{"compound": "hexafluorobutadiene (C4F6) adsorbate on a pristine Pd(111) surface", "system": "intact molecule, surface coverage 0.95 nm^-2", "method": "rev-vdW-DF2", "shortest bond from adsorbate C to surface Pd [angstrom]": 2.02}